Computed values

| Crystal | Symmetry | Method | Cell volume per atom [A^3/atom] |
|---|---|---|---|
| KLi$_2$SbS$_4$ | I-42m | DFT-PBEsol | 23 |